Task: estimate the r²SCAN result for a (010) slab of monoclinic La2ZnSi (space group P21/m) (4.1 Å film).
Answer: surface energy per unit area 0.9 J/m^2

Task: estimate the LDA result for a neutral S-on-Se antisite defect (next to 3 W) in trigonal TaWS2Se2 (space group P3m1) (24-atom cell, from the pure elements).
Answer: formation energy -0.8 eV

Task: estimate the PBEsol result for tetragonal Sc4FeAl3 (space group P4/mmm).
Answer: V/N 18 A^3/atom

Q: What does PBEsol give for tetragonal K2Ca2SbBi (space group P4mm)?
A: The theoretical largest gap near EF is 1.250 eV and the theoretical HOMO-LUMO gap is 1.250 eV.

Task: estimate the PBEsol result for a (110) slab of cubic HfFeIrGa (space group F-43m) (6.5 Å film).
Answer: surface energy per unit area 2.3 J/m^2

Q: What does PBEsol give for a (010) slab of orthorhombic Cu2SiSe3 (space group Imm2) (11.5 Å film)?
A: The surface energy per unit area is 0.3 J/m^2.

Task: estimate the r²SCAN result for monoclinic Ba2V3O9 (space group P21).
Answer: ΔHf -3.0 eV atom⁻¹

Q: What does HSE06 give for monoclinic ordered Cd0.2Zn0.8S0.4Te0.6 (space group Cm)?
A: The V/N is 26 A^3/atom.

Q: What does PBEsol give for Ta incorporated on the Hf sublattice in tetragonal HfZr2Cu (space group P4/mmm) (1 in 8)?
A: The substitution energy E_sub is 0.5 eV.

Q: What does r²SCAN give for a (110) slab of tetragonal V3Ru2 (space group P4/mmm) (4.2 Å film)?
A: The surface energy per unit area is 2.7 J/m^2.

Q: What does PBEsol give for a (11-20) slab of trigonal MgCuAs (space group P3m1) (4.1 Å film)?
A: The VBM depth below vacuum is 4.7 eV.

Task: estimate the optPBE-vdW result for the (010) surface of Zr5NbC6 (space group C2/m) (9.8 Å film).
Answer: vacuum work function 3.4 eV

Task: estimate the r²SCAN result for Ir incorporated on the Co sublattice in tetragonal Fe6CoGe (space group P4/mmm) (1 in 4).
Answer: N(E) within ~0.4 eV of EF 0.551 states/eV per atom, DOS spin polarization near EF -38.84 %, total magnetic moment per cell 70.6 Bohr magnetons and maximum site-projected spin moment 2.834 Bohr magnetons

Task: estimate the r2SCAN+D3(BJ) result for monoclinic SnIrPtO6 (space group Cm).
Answer: N(E) within ~0.4 eV of EF 0.322 states/eV per atom, DOS spin polarization near EF -41.64 %, maximum site-projected spin moment 0.660 Bohr magnetons and alloy formation enthalpy from the C2/m parent compounds SnPt2O6 and SnIr2O6 4.070 meV per atom

Task: estimate the PBEsol result for orthorhombic NaCu3ZrTe2S2 (space group Cmm2).
Answer: orientationally averaged electronic relative permittivity εr,∞ 7.974 and polarization-averaged long-wavelength refractive index 2.824

Task: estimate the vdW-DF2 result for a (10-10) slab of rhombohedral Pd5Ni (space group R32) (6.7 Å film) (remark: doubtful: it includes the strain energy of another functional's geometry).
Answer: surface energy per unit area 1.2 J/m^2